| Compound | Space group | Case | Functional | Formation energy of a 5 nm nanoparticle from MLIP-relaxed slabs (no DFT relaxation) [eV per atom] |
|---|---|---|---|---|
| Fe3Ni6H8 | C2/m | - | r2SCAN, with faces that a learned potential relaxed and DFT didn't | 0.195 |
| LiSi3As3 | P63/m | - | r2SCAN+rVV10, with faces that a learned potential relaxed and DFT didn't | -0.121 |
| TbCu2In | Fm-3m | face: (1 0 0) | r2SCAN, with faces that a learned potential relaxed and DFT didn't | -0.171 |
| Cs2ZrW3O12 | P4332 | - | r2SCAN, with faces that a learned potential relaxed and DFT didn't | -2.528 |
| Li2IrGe | F-43m | - | PBEsol, with faces that a learned potential relaxed and DFT didn't | -0.317 |
| K2Si2O5 (potassium disilicate) | I4/mcm | - | r2SCAN, with faces that a learned potential relaxed and DFT didn't | -2.577 |
| Sr3NiNb2O9 (strontium nickel niobate) | P-3c1 | - | r2SCAN, with faces that a learned potential relaxed and DFT didn't | -2.832 |
| Rb2NaNbF6 | I4/mmm | - | r2SCAN, with faces that a learned potential relaxed and DFT didn't | -3.022 |
| Ba4CaSiOTe2 | I4/mcm | face: (0 0 1) | r2SCAN+rVV10, with faces that a learned potential relaxed and DFT didn't | -1.509 |
| SrH2Te2O8 | C2/c | - | r2SCAN, with faces that a learned potential relaxed and DFT didn't | -1.335 |
| Ti3Ni2Si | Fd-3m | - | PBEsol, with faces that a learned potential relaxed and DFT didn't | -0.353 |
| CsLa2Ni4As4O2 | I4/mmm | - | r2SCAN, with faces that a learned potential relaxed and DFT didn't | -1.309 |
| NaLaTi2Bi2O2 | P4/nmm | - | r2SCAN+rVV10, with faces that a learned potential relaxed and DFT didn't | -1.712 |
| InMo2O4 | P-1 | - | r2SCAN+rVV10, with faces that a learned potential relaxed and DFT didn't | -1.682 |
| RbRuF4 | Amm2 | - | r2SCAN, with faces that a learned potential relaxed and DFT didn't | -2.230 |
| gadolinium zirconate pyrochlore | - | - | r2SCAN, with faces that a learned potential relaxed and DFT didn't | -3.592 |